PET-OMAD-S (machine-learned potential) run on Si7C3Ge4 in Imm2 finished: ΔHf = 0.23 eV atom⁻¹
PBEsol run on Ge3CSi12 in Pm finished: ΔHf = 0.11 eV atom⁻¹
PET-MAD-S 1.6+D3(BJ) (machine-learned potential) run on ordered InSe0.25S0.75 in Pm finished: ΔHf = -0.73 eV atom⁻¹
PBEsol run on lead difluoride in P4_12_12 finished: ΔHf = -2.30 eV atom⁻¹ [experiment: PbF2 (phase not stated): formation enthalpy = -664 kJ/mol (298 K)]
r2SCAN+D3(BJ) run on In6Se5S in Cm, two-dimensional structure, thickness 1 layer finished: ΔHf = -0.62 eV atom⁻¹
LDA run on 3R-niobium disulphide, two-dimensional structure, thickness 1 layer (remark: doubtful: it includes the strain energy of another functional's geometry) finished: ΔHf = -1.17 eV atom⁻¹
PBEsol run on CuCoNb in Imma finished: ΔHf = -0.02 eV atom⁻¹
PBEsol run on TaAsO5 in P4/nmm (remark: doubtful: it includes the strain energy of another functional's geometry) finished: ΔHf = -2.01 eV atom⁻¹
PBEsol run on MgSnO2 in P21/m finished: ΔHf = -1.89 eV atom⁻¹
r2SCAN run on ThNi in Pnma finished: ΔHf = -0.39 eV atom⁻¹
PBEsol run on NiFeMn in P3m1 finished: ΔHf = 0.02 eV atom⁻¹
MACE-MPA-0 (machine-learned potential) run on manganese bismuth in P6_3/mmc finished: ΔHf = 0.15 eV atom⁻¹ [experiment: formation enthalpy = -4.7 kcal/mol, or -0.102 eV/atom (298 K)]